Relaxed structures from a DFT study of Al on Si's site near the interface of SiO2 on the polar faces of Al0.25Ga0.75N

They can include metastable forms and reference structures, such as a clean host or a free molecule. Learned potentials proposed many of the starting structures, and made any amorphous part.

A periodic cell (Al21Ga59H6N75O73Si32, charge -1), relaxed in HSE06:
266
Lattice="11.4786 0 0 -0.4415 11.4701 0 0.8757 -0.6175 24.9292" pbc="T T T"
N 8.498 7.17 0.499
N 2.312 8.833 0.453
N 4.632 11.061 0.599
N 9.411 4.153 0.691
N 6.246 4.887 0.75
N 3.302 5.711 0.727
N 0.169 6.441 0.712
N 5.427 7.929 0.699
N 10.765 9.56 0.849
N 1.894 0.415 0.871
N 10.381 1.129 0.934
N 7.234 1.902 0.875
N 1.043 3.39 0.853
N 7.793 10.32 0.863
N 4.145 2.689 0.953
Ga 10.302 7.709 1.239
Ga 4.101 9.298 1.226
Ga 3.755 0.845 1.323
Ga 11.164 4.695 1.344
Ga 8.036 5.401 1.259
Ga 1.929 7.031 1.273
Ga 7.227 8.508 1.316
Al 1.065 10.063 1.279
Ga 6.802 0.083 1.36
Ga 9.023 2.389 1.413
Ga 2.798 3.967 1.429
Al 5.028 6.168 1.382
Al 9.498 10.852 1.444
Al 0.603 1.652 1.46
Ga 5.918 3.167 1.506
N 8.049 5.45 3.244
N 10.287 7.721 3.212
N 4.122 9.228 3.222
N 1.118 9.984 3.196
N 6.789 0.09 3.306
N 3.742 0.856 3.288
N 0.641 1.646 3.32
N 11.184 4.692 3.285
N 5.021 6.219 3.278
N 1.986 7.015 3.254
N 7.174 8.484 3.261
N 9.461 10.795 3.313
N 8.989 2.407 3.351
N 5.924 3.207 3.414
N 2.822 3.998 3.358
Ga 1.965 0.328 3.876
Ga 10.34 1.124 3.931
Ga 4.136 2.657 3.949
Ga 1.045 3.439 3.947
Ga 9.407 4.212 3.929
Al 6.335 4.978 3.925
Al 3.277 5.75 3.909
Ga 0.178 6.484 3.877
Ga 8.529 7.223 3.9
Al 5.438 7.989 3.869
Al 2.399 8.761 3.883
Ga 10.8 9.501 3.864
Ga 7.676 10.275 3.92
Ga 4.589 11.021 3.922
Ga 7.226 1.875 3.972
N 1.958 0.344 5.815
N 6.344 4.979 5.814
N 3.253 5.759 5.804
N 0.204 6.457 5.842
N 8.545 7.252 5.848
N 5.436 8.029 5.774
N 2.425 8.743 5.801
N 10.797 9.514 5.806
N 10.339 1.115 5.859
N 7.211 1.844 5.9
N 4.133 2.654 5.88
N 1.014 3.45 5.873
N 9.461 4.219 5.87
N 7.645 10.312 5.871
N 4.619 11.012 5.878
Al 1.948 6.985 6.415
Al 4.163 9.257 6.45
Al 6.787 0.09 6.483
Ga 3.719 0.844 6.476
Ga 0.637 1.626 6.47
Ga 9.003 2.401 6.457
Ga 5.915 3.192 6.487
Ga 2.8 3.964 6.457
Al 11.204 4.704 6.454
Ga 8.099 5.47 6.518
Ga 5.029 6.253 6.505
Ga 10.327 7.749 6.468
Ga 7.193 8.51 6.501
Ga 1.078 10.035 6.456
Ga 9.456 10.783 6.45
N 11.207 4.679 8.332
N 1.954 6.96 8.302
N 6.789 0.114 8.37
N 3.699 0.89 8.418
N 0.673 1.584 8.403
N 9.004 2.391 8.37
N 5.888 3.234 8.432
N 2.835 3.924 8.385
N 10.308 7.778 8.41
N 4.206 9.236 8.352
N 1.097 10.099 8.407
N 9.471 10.769 8.379
N 8.059 5.451 8.463
N 5.082 6.253 8.49
N 7.158 8.485 8.458
Al 4.139 2.678 8.94
Ga 0.156 6.472 8.949
Ga 2.409 8.756 8.914
Al 1.984 0.375 9.044
Ga 10.336 1.104 8.971
Ga 7.231 1.917 9.017
Ga 1.054 3.398 9.03
Ga 9.442 4.174 9.014
Ga 3.295 5.693 9.035
Ga 7.689 10.288 8.997
Ga 4.587 11.046 9.021
Al 6.342 4.957 9.132
Ga 8.542 7.248 9.107
Ga 10.818 9.548 9.093
Al 5.443 8.016 9.16
N 4.113 2.724 10.77
N 2.395 8.672 10.82
N 10.327 1.123 10.868
N 9.46 4.116 10.919
N 0.196 6.495 10.87
N 7.731 10.298 10.904
N 2.017 0.413 10.964
N 7.281 1.928 10.959
N 1.01 3.325 10.967
N 3.229 5.718 11.009
N 8.566 7.251 11.043
N 4.572 11.035 10.989
N 6.342 4.933 11.077
N 5.368 8.086 11.145
N 10.879 9.595 11.08
Al 1.918 6.962 11.219
Ga 6.826 0.119 11.498
Ga 3.827 0.993 11.515
Al 0.583 1.55 11.535
Al 9.049 2.378 11.538
Ga 11.221 4.684 11.524
Ga 9.47 10.834 11.548
Ga 5.839 3.085 11.574
Ga 2.775 3.889 11.637
Ga 1.254 10.072 11.614
Ga 8.18 5.413 11.652
Ga 10.37 7.757 11.734
Ga 7.24 8.553 11.677
Al 3.943 9.363 11.673
Ga 5 6.217 11.805
O 5.066 1.974 13.022
O 2.657 9.913 12.966
O 11.759 0.997 13.163
O 9.353 2.16 13.225
H 2.797 3.75 13.158
O 7.025 -0.001 13.262
O 11.37 5.15 13.264
H 10.563 7.853 13.256
O 8.687 5.243 13.372
O 7.571 8.955 13.431
O 5.035 5.903 13.604
O 9.145 11.058 13.677
Si 10.337 1.105 13.925
Si 7.546 10.448 14.015
Si 10.068 5.242 14.192
O 3.28 7.613 14.363
Si 5.2 2.251 14.64
Al 2.976 9.291 14.653
O 6.369 3.403 14.755
O 4.506 10.045 14.832
Si 4.108 6.335 14.865
O 3.723 2.681 15.151
O 10.157 4.017 15.238
O 2.983 5.188 15.194
O 10.052 6.56 15.172
O 10.623 1.461 15.471
O 7.005 10.539 15.538
O 5.642 1.022 15.564
O 1.141 3.214 15.685
Si 2.678 3.729 15.8
Si 5.416 10.902 15.799
O 7.722 5.582 15.884
O 1.834 9.478 15.924
Si 11.055 2.947 16.01
Si 7.09 4.069 16.05
O 4.985 6.566 16.277
Si 8.909 6.661 16.29
O 8.585 8.247 16.56
O 8.108 3.014 16.732
O 10.848 9.653 16.71
O 5.888 4.267 17.12
Si 0.91 9.37 17.203
O 4.965 10.565 17.322
O 2.933 3.792 17.375
Si 9.408 9.38 17.395
O 10.589 3.032 17.575
Si 5.535 5.77 17.608
O 9.425 6.156 17.742
O 8.536 10.72 17.686
O 0.973 7.914 17.984
Si 9.031 2.956 18.069
O 1.35 10.511 18.306
O 6.868 6.269 18.46
Si 3.099 4.602 18.735
O 4.347 5.637 18.692
O 8.828 1.586 18.879
Si 8.372 5.766 18.908
O 9.806 8.909 18.9
Si 4.906 10.999 18.867
Si 8.417 0.038 19.001
O 1.795 5.519 19.013
O 4.433 0.864 19.065
O 8.537 4.155 19.061
O 6.848 -0.063 19.247
Si 1.331 7.042 19.307
Si 1.642 -0.391 19.813
O 3.376 3.41 19.783
O 4.397 9.72 19.756
O 2.079 1.156 20.011
O 2.56 7.792 20.046
Si 3.567 1.831 20.051
Si 9.906 9.841 20.226
O 8.848 6.479 20.278
O 11.533 6.853 20.313
O 8.627 10.807 20.313
O 11.155 10.853 20.277
Si 3.24 9.094 20.71
O 2.122 10.25 20.851
Si 10.127 7.108 21.052
O 9.98 8.696 21.347
O 4.365 1.872 21.456
O 5.792 -0.267 22.107
O 3.644 8.65 22.233
Si 5.25 1.157 22.576
O 10.058 6.443 22.561
O 5.359 4.197 23.237
O 6.147 8.634 23.181
O 11.479 4.29 23.295
O 1.568 7.314 23.266
O 6.44 1.942 23.355
O 10.223 1.918 23.389
O 8.784 4.09 23.397
O 2.765 4.701 23.356
O 7.392 6.248 23.416
O 1.554 0.867 23.516
Ga 6.028 10.373 23.54
O 8.214 -0.569 23.596
O 4.68 6.612 23.558
O 8.72 8.322 23.605
Si 2.72 8.375 23.552
O 10.342 10.337 23.643
O 4.129 0.675 23.724
Ga 7.022 3.711 23.727
Ga 1.204 5.572 23.686
Si 8.946 6.737 23.694
O 2.035 9.861 23.693
Si 10.218 3.461 23.805
Ga 11.289 0.582 23.883
Si 4.213 5.076 23.858
Si 6.152 7.234 23.856
Si 2.734 -0.054 24.041
Si 8.871 9.849 24.025
H 8.073 1.252 24.781
H 1.947 2.755 24.759
H 11.584 9.041 24.76
H 5.112 2.101 24.869

A periodic cell (Al21Ga59H6N75O73Si32, net moment 1 μB), relaxed in HSE06:
266
Lattice="11.4786 0 0 -0.4415 11.4701 0 0.8757 -0.6175 24.9292" pbc="T T T"
N 2.314 8.83 0.448
N 8.499 7.171 0.508
N 4.634 11.058 0.595
N 9.412 4.152 0.687
N 6.249 4.887 0.746
N 3.304 5.709 0.723
N 0.17 6.44 0.708
N 5.43 7.928 0.695
N 1.045 3.39 0.849
N 10.767 9.559 0.844
N 1.894 0.412 0.868
N 10.382 1.13 0.93
N 7.234 1.902 0.871
N 7.794 10.319 0.861
N 4.145 2.69 0.951
Ga 10.304 7.708 1.234
Ga 4.102 9.295 1.218
Ga 3.756 0.845 1.311
Ga 11.164 4.694 1.337
Ga 8.037 5.399 1.255
Ga 1.931 7.028 1.264
Ga 7.227 8.51 1.314
Al 1.066 10.06 1.272
Ga 6.803 0.084 1.353
Ga 9.023 2.389 1.405
Ga 2.798 3.967 1.424
Al 5.029 6.167 1.375
Al 9.501 10.852 1.436
Al 0.603 1.652 1.453
Ga 5.919 3.167 1.5
N 8.048 5.45 3.241
N 1.985 7.014 3.25
N 10.287 7.722 3.209
N 4.121 9.229 3.217
N 1.117 9.984 3.192
N 6.789 0.092 3.301
N 3.741 0.858 3.281
N 0.64 1.647 3.315
N 8.988 2.408 3.347
N 11.182 4.692 3.281
N 5.02 6.22 3.274
N 7.173 8.486 3.259
N 9.46 10.797 3.307
N 5.923 3.208 3.41
N 2.821 3.999 3.356
Ga 1.963 0.33 3.863
Ga 10.338 1.126 3.919
Ga 4.135 2.658 3.938
Ga 1.043 3.44 3.937
Ga 9.405 4.212 3.92
Al 6.334 4.979 3.915
Al 3.275 5.752 3.899
Ga 0.177 6.484 3.866
Ga 8.527 7.223 3.889
Al 5.437 7.99 3.857
Al 2.397 8.761 3.871
Ga 10.797 9.502 3.85
Ga 7.676 10.277 3.907
Ga 4.588 11.024 3.908
Ga 7.225 1.877 3.962
N 1.954 0.349 5.807
N 6.342 4.981 5.81
N 3.25 5.761 5.802
N 0.199 6.458 5.838
N 8.54 7.252 5.841
N 5.434 8.032 5.766
N 2.42 8.744 5.795
N 10.79 9.517 5.796
N 10.335 1.119 5.853
N 7.208 1.849 5.895
N 4.13 2.657 5.876
N 1.01 3.452 5.866
N 9.456 4.222 5.865
N 7.642 10.316 5.863
N 4.616 11.018 5.87
Ga 9 2.405 6.445
Ga 2.795 3.964 6.44
Al 11.199 4.704 6.441
Al 1.941 6.987 6.401
Ga 10.321 7.752 6.449
Al 4.16 9.263 6.425
Ga 1.07 10.04 6.431
Ga 9.452 10.787 6.434
Al 6.785 0.095 6.465
Ga 3.714 0.848 6.46
Ga 0.632 1.63 6.455
Ga 5.912 3.195 6.476
Ga 8.096 5.471 6.508
Ga 5.028 6.256 6.484
Ga 7.194 8.515 6.48
N 11.199 4.676 8.325
N 1.944 6.963 8.3
N 4.202 9.245 8.332
N 6.787 0.121 8.358
N 3.691 0.896 8.412
N 0.666 1.592 8.396
N 8.998 2.396 8.364
N 5.882 3.241 8.432
N 2.828 3.927 8.377
N 10.296 7.782 8.396
N 7.157 8.492 8.444
N 1.085 10.103 8.387
N 9.466 10.775 8.369
N 8.051 5.454 8.463
N 5.08 6.259 8.484
Al 4.134 2.684 8.923
Ga 0.132 6.47 8.923
Ga 2.402 8.771 8.869
Al 1.97 0.376 9.015
Ga 10.33 1.11 8.956
Ga 7.228 1.922 9.002
Ga 1.048 3.401 9.02
Ga 9.434 4.176 9.006
Ga 3.291 5.694 8.995
Ga 7.685 10.295 8.977
Ga 4.587 11.055 8.988
Al 6.337 4.962 9.12
Ga 8.534 7.251 9.092
Al 5.443 8.03 9.117
Ga 10.807 9.549 9.069
N 4.105 2.729 10.764
N 0.176 6.494 10.85
N 2.389 8.686 10.78
N 2 0.402 10.948
N 10.321 1.129 10.858
N 7.276 1.937 10.948
N 9.449 4.123 10.918
N 7.725 10.307 10.89
N 1.012 3.33 10.97
N 3.223 5.734 10.989
N 8.556 7.254 11.034
N 4.567 11.045 10.968
N 6.318 4.951 11.109
Al 1.897 6.973 11.121
N 5.364 8.107 11.113
N 10.868 9.592 11.064
Ga 3.8 0.987 11.436
Ga 6.823 0.128 11.486
Al 0.573 1.552 11.524
Al 9.044 2.381 11.53
Ga 11.213 4.688 11.519
Ga 9.466 10.84 11.528
Ga 5.835 3.078 11.571
Ga 2.771 3.898 11.626
Al 3.939 9.376 11.615
Ga 1.236 10.059 11.577
Ga 8.184 5.424 11.656
Ga 4.978 6.264 11.69
Ga 10.362 7.759 11.724
Ga 7.247 8.568 11.658
O 5.106 2.035 13.04
O 2.67 9.839 12.955
O 11.758 1.001 13.154
O 9.346 2.161 13.22
H 2.861 3.837 13.152
H 10.551 7.851 13.247
O 7.013 -0.007 13.251
O 11.345 5.159 13.26
O 8.658 5.242 13.389
O 7.555 8.953 13.42
O 4.923 6.272 13.648
O 9.141 11.058 13.659
Si 10.333 1.105 13.914
Si 7.546 10.448 13.999
Si 10.049 5.239 14.198
O 3.284 7.612 14.567
Si 5.215 2.276 14.653
Al 2.978 9.387 14.661
O 6.306 3.502 14.816
O 4.507 10.1 14.848
Si 4.105 6.32 15.09
O 3.712 2.636 15.165
O 10.162 4.011 15.24
O 3.035 5.139 15.244
O 10.035 6.55 15.187
O 10.627 1.454 15.461
O 7.02 10.54 15.528
O 5.707 1.061 15.569
O 1.146 3.209 15.719
Si 5.449 10.937 15.814
Si 2.687 3.666 15.856
O 7.706 5.586 15.938
O 1.814 9.434 15.912
Si 11.049 2.936 16.015
Si 7.095 4.07 16.121
Si 8.91 6.657 16.323
O 5.01 6.53 16.424
O 8.569 8.236 16.58
O 8.122 2.997 16.748
O 10.833 9.637 16.714
O 5.926 4.237 17.236
Si 0.89 9.354 17.211
O 4.987 10.594 17.327
O 2.986 3.767 17.413
Si 9.394 9.371 17.413
O 10.6 3.015 17.58
O 8.52 10.706 17.704
Si 5.574 5.717 17.769
O 9.439 6.152 17.768
O 0.972 7.901 17.985
Si 9.05 2.933 18.09
O 1.35 10.505 18.285
O 6.901 6.251 18.569
Si 3.089 4.573 18.789
O 4.36 5.588 18.808
Si 5.35 -0.456 18.881
O 8.853 1.566 18.899
O 9.798 8.888 18.91
Si 8.416 0.026 19.028
O 1.789 5.51 18.981
Si 8.424 5.747 18.962
O 4.422 0.87 19.067
O 8.57 4.134 19.082
O 6.845 -0.039 19.268
Si 1.349 7.034 19.311
Si 1.633 -0.416 19.805
O 3.314 3.385 19.839
O 4.398 9.726 19.75
O 2.072 1.124 20.025
O 2.605 7.766 20.012
Si 3.551 1.808 20.079
Si 9.902 9.823 20.237
O 11.141 10.847 20.248
O 8.908 6.449 20.324
O 11.576 6.852 20.341
O 8.614 10.776 20.333
Si 3.25 9.077 20.702
O 2.099 10.2 20.829
Si 10.176 7.101 21.094
O 10.013 8.689 21.362
O 4.368 1.858 21.467
O 5.794 -0.275 22.108
O 3.648 8.638 22.223
Si 5.259 1.148 22.586
O 10.1 6.448 22.603
O 5.365 4.193 23.231
O 6.151 8.628 23.172
O 11.492 4.274 23.291
O 1.574 7.308 23.258
O 6.448 1.938 23.359
O 10.22 1.913 23.387
O 8.791 4.092 23.391
O 2.77 4.699 23.35
O 7.404 6.246 23.414
O 1.558 0.861 23.509
Si 2.724 8.369 23.547
Ga 6.033 10.364 23.54
O 8.216 -0.571 23.594
O 4.688 6.608 23.553
O 8.724 8.321 23.603
O 10.345 10.336 23.643
O 4.135 0.668 23.731
Ga 7.029 3.71 23.722
Ga 1.207 5.567 23.682
Si 8.955 6.737 23.706
O 2.045 9.857 23.684
Si 10.222 3.457 23.8
Ga 11.292 0.582 23.878
Si 4.219 5.073 23.852
Si 6.159 7.23 23.851
Si 2.737 -0.059 24.039
Si 8.874 9.847 24.023
H 8.074 1.252 24.777
H 1.948 2.755 24.755
H 11.586 9.039 24.755
H 5.113 2.107 24.867
